Magnéli phase V5O9 / r²SCAN+U / maximum local magnetic moment 1.41 μ_B / magnetisation μ0M 0.57 T / E(lowest non-FM order) − E(FM) 7 meV per magnetic atom